First-principles data

cubic yttrium oxide [Ia-3], Si–N complex (Si_Y–N_O), charge -1, spin 1/2, on the Y site with 6 O at a mean 2.28 Å, about C1 symmetry, nucleus: O with 4 Y at 2.21 to 2.30 Å, 4.17 Å from the atom with the most spin by HSE06 hybrid DFT (remark: this charge is never the stable one) → isotropic hyperfine parameter a for ¹⁷O -13.9 MHz, uniaxial hyperfine constant b of the oxygen-17 nucleus (A∥ = a + 2b) -2.53 MHz, Voronoi spin population of the atom 0.059 electrons, atomic s spin population ρs (PAW sphere) 0.002 electrons, p-orbital spin population in the atom's PAW sphere 0.009 electrons
magnesium oxide [Fm-3m], Zn substituting for Mg, charge +1, spin 1/2, about D2h symmetry, nucleus: O with 1 Zn at 2.07 Å and 5 Mg at 2.11 to 2.16 Å, 2.9 Å from the atom with the most spin, mean of 2 alike by PBEsol on HSE06 geometries (remark: not a gapped ground state in this method) → isotropic hyperfine parameter a for ¹⁷O -5.98 MHz, uniaxial hyperfine constant b of the oxygen-17 nucleus (A∥ = a + 2b) -12.9 MHz, ¹⁷O NQCC -3.04 MHz, Voronoi spin population of the atom 0.084 electrons
zircon-type hafnium silicate, H–P complex (H_i–P_Si), charge -1, spin 1/2, about C1 symmetry, nucleus: O with 1 Si at 1.63 Å and 2 Hf at 2.12 to 2.27 Å, 3.17 Å from the atom with the most spin by DD-PBE0 on HSE06 geometries (remark: this charge is never the stable one) → isotropic hyperfine parameter a for ¹⁷O -19.1 MHz, uniaxial hyperfine constant b of the oxygen-17 nucleus (A∥ = a + 2b) -3.15 MHz, Voronoi spin population of the atom 0.031 electrons
HfO2 [Pca21], Ti on Hf's site next to interstitial H, charge +2, spin 1/2, about C1 symmetry, nucleus: O with 1 Ti at 1.89 Å and 2 Hf at 2.23 to 2.55 Å, 2.23 Å from the atom with the most spin by PBEsol on HSE06 geometries (remark: the electron may be partly the host's own) → isotropic hyperfine parameter a for ¹⁷O -30.3 MHz, uniaxial hyperfine constant b of the oxygen-17 nucleus (A∥ = a + 2b) -61.9 MHz, ¹⁷O NQCC -5.52 MHz, Voronoi spin population of the atom 0.406 electrons
rutile tin dioxide [P42/mnm], Hg substituting for Sn, charge 0, spin 1, about D2h symmetry, nucleus: O with 2 Sn at 2.04 Å and 1 Hg at 2.13 Å, 2.13 Å from the atom with the most spin, mean of 2 alike by r2SCAN on HSE06 geometries (remark: in a test radical the isotropic part was over 25% off the all-electron value) → isotropic hyperfine parameter a for ¹⁷O -39.8 MHz, uniaxial hyperfine constant b of the oxygen-17 nucleus (A∥ = a + 2b) -16.7 MHz
alpha-quartz silica [P3221], Cu–Ga complex (Cu_i–Ga_Si), charge -1, spin 1/2, about C1 symmetry, nucleus: O with 1 Si at 1.60 Å, 1 Ga at 1.85 Å and 1 Cu at 1.96 Å, 1.96 Å from the atom with the most spin by PBEsol on HSE06 geometries (remark: this charge is never the stable one) → isotropic hyperfine parameter a for ¹⁷O -58.5 MHz, uniaxial hyperfine constant b of the oxygen-17 nucleus (A∥ = a + 2b) -4.57 MHz, Voronoi spin population of the atom 0.035 electrons
monoclinic zirconia, N–F complex (N_O–F_O), charge +1, spin 1/2, on the O site with 3 Zr at a mean 2.09 Å and the O site with 3 Zr at a mean 2.09 Å, about C1 symmetry, nucleus: O with 3 Zr at 2.06 to 2.15 Å, 2.87 Å from the atom with the most spin by r2SCAN on HSE06 geometries (remark: this charge is never the stable one; in a test radical the isotropic part was over 25% off the all-electron value) → isotropic hyperfine parameter a for ¹⁷O -5.72 MHz, uniaxial hyperfine constant b of the oxygen-17 nucleus (A∥ = a + 2b) -4.09 MHz
rutile germanium dioxide [P42/mnm], Cr substituting for Ge, charge -1, spin 3/2, about D2h symmetry, nucleus: O with 2 Ge at 1.84 Å and 1 Cr at 1.96 Å, 1.96 Å from the atom with the most spin, mean of 2 alike by r2SCAN on HSE06 geometries (remark: in a test radical the isotropic part was over 25% off the all-electron value) → isotropic hyperfine parameter a for ¹⁷O 2.60 MHz, uniaxial hyperfine constant b of the oxygen-17 nucleus (A∥ = a + 2b) -0.92 MHz
alpha-alumina [R-3c], vacancy–Ga complex (V_Al–Ga_Al), charge -2, spin 1/2, about C1 symmetry, nucleus: O with 4 Al at 1.86 to 2.04 Å, 2.48 Å from the atom with the most spin by PBEsol on HSE06 geometries → isotropic hyperfine parameter a for ¹⁷O -11.1 MHz, uniaxial hyperfine constant b of the oxygen-17 nucleus (A∥ = a + 2b) -22.8 MHz, ¹⁷O NQCC -1.01 MHz, Voronoi spin population of the atom 0.140 electrons
wurtzite zinc oxide [P63mc], N–Li complex (N_O–Li_Zn), charge -1, spin 1/2, about C3v symmetry, nucleus: O with 4 Zn at 1.95 to 1.99 Å, 3.28 Å from the atom with the most spin, mean of 6 alike by DD-PBE0 on HSE06 geometries → isotropic hyperfine parameter a for ¹⁷O 2.07 MHz, uniaxial hyperfine constant b of the oxygen-17 nucleus (A∥ = a + 2b) -0.14 MHz, ¹⁷O NQCC 0.46 MHz, Voronoi spin population of the atom -0.002 electrons
ordered Hf0.5Zr0.5O2 [Pc], Ta substituting for Hf, polar orthorhombic phase, Hf and Zr in alternate (001) planes, charge -1, spin 1, about C1 symmetry, nucleus: O with 2 Zr at 2.12 to 2.25 Å, 1 Hf at 2.16 Å and 1 Ta at 2.17 Å, 2.17 Å from the atom with the most spin by HSE06 hybrid DFT → isotropic hyperfine parameter a for ¹⁷O 0.51 MHz, uniaxial hyperfine constant b of the oxygen-17 nucleus (A∥ = a + 2b) 2.21 MHz, ¹⁷O NQCC -1.68 MHz, asymmetry parameter η 0.61, Voronoi spin population of the atom 0.077 electrons, p-orbital spin population in the atom's PAW sphere 0.015 electrons
β-gallium oxide, Li substituting for Ga, charge 0, spin 1, on the Ga site with 4 O at a mean 1.84 Å, about C1 symmetry, nucleus: O with 1 Li at 1.97 Å and 2 Ga at 2.02 Å, with the most spin by r2SCAN on HSE06 geometries (remark: in a test radical the isotropic part was over 25% off the all-electron value) → isotropic hyperfine parameter a for ¹⁷O -49.4 MHz, uniaxial hyperfine constant b of the oxygen-17 nucleus (A∥ = a + 2b) -62.3 MHz